Calculated properties

Formula & Space group & Method & Atomic volume [Å³/atom] \\
\hline
AlHSe & P21/m & r2SCAN & 18.1 \\